La2Ge2Te7 in C2/m | PBEsol | mean La-site bond distance (CN = 4) 3.169 Å